Calculations on gaseous RuO(OH)⁻ (singlet, anion of: hydroxooxoruthenium) with ωB97X-D3(BJ) (remark: a ground state's spin is unsure) yield an ω_1 (harmonic, 6 modes in ascending order) of 155 1/cm, an ω_2 (harmonic, 6 modes in ascending order) of 225 1/cm, an ω_3 (harmonic, 6 modes in ascending order) of 426 1/cm, an ω_4 (harmonic, 6 modes in ascending order) of 603 1/cm, an ω_5 (harmonic, 6 modes in ascending order) of 931 1/cm and an ω_6 (harmonic, 6 modes in ascending order) of 3974 1/cm.
With r2SCAN meta-GGA, we obtain for SiGe (F-43m) at a substitutional B doping level of 8.7×10²⁰ cm⁻³ (Ge-site dopant fraction x = 3.7%) (ordered alloy, neutral dopants in a periodic supercell, undoped r2SCAN lattice parameters, without SOC) (remark: not checked against measurements) an ε_v − ε_F for the undoped host with a jellium background at matched hole concentration of 0.328 eV.